Calculated properties

formula, symmetry, theory, net spin moment [μB per atom]
LiAgAuTaO4, P2/c, hybrid DFT (HSE06), 0.00